At the MACE-MPA-0 (machine-learned potential) level, Zn substituting for B in NaBH4 (P42/nmc) (1 in 8) (remark: doubtful: it relaxed to a cell whose proportions differ from the given one's by over 8%) shows a ΔE_sub of 2.92 eV.
According to rev-vdW-DF2, Bi2Sb2Ga2Te9 (C2/m) has an a-axis lattice constant of 20.25 angstrom, a unit cell dimension b of 4.244 angstrom, a c-axis lattice parameter of 13.79 angstrom, a crystal density of 6.810 g cm⁻³, a mean nearest-neighbour (NN) spacing of 2.925 angstrom and an angle β between the conventional lattice vectors a and c of 126.7 degrees.
According to r²SCAN+SOC, a neutral Zn vacancy in ScZnSn (Pnma) (24-atom cell, from the pure elements) (remark: doubtful: it includes the strain energy of another functional's geometry) has a formation energy of 0.20 eV.
According to PBEsol+U, Ru(Ni) in BaNiO₃ (P6₃mc) (1 in 6) has a net spin magnetic moment per cell of 3.999 Bohr magnetons and a maximum site-projected spin moment of 1.585 Bohr magnetons.
At the GGA-PBEsol level, a (101̄0)-oriented surface of ZrNiAl-type GdPdAl (12.4 Å film) shows a D(E) averaged from about 0.2 eV below to about 0.2 eV above EF of 0.933 states/eV per atom, a spin polarisation near the Fermi level of -11.36 % and a maximum site-projected spin moment of 7.000 Bohr magnetons.
At the HSEsol level, Ni₈In₂Bi (P4/mmm) shows a D(E) averaged from about 0.4 eV below to about 0.4 eV above EF of 0.546 states/eV per atom.
At the HSE06 level, a (100) surface slab of Rb₂NaMnF₆ (about 12 Å thick) shows a maximum site-projected spin moment of 3.463 Bohr magnetons.
As measured, undoped Ta2O5 (phase not stated) has a band gap of 3.9 eV. At the LDA level, Pd(Ta) in Ta₂O₅ (Cmmm) (1 in 8) shows a calculated largest energy gap near the Fermi level of 0.851 eV and a calculated energy separation between the highest filled and lowest empty states of 0.000 eV.